DFT results

| crystal | symmetry | theory | atomic volume [Å³/atom] |
|---|---|---|---|
| BaTiAs2 | P63/mmc | r2SCAN+SOC | 24.6 |